Simulation summary

* W in Pm3̄n, He bound to a monovacancy, lowest-energy W site, He coordinated by 14 W: DFT (r2SCAN) nearest He–W separation 2.40 Å, off-center displacement of He from the vacancy at the nearest ideal W site 0.00 Å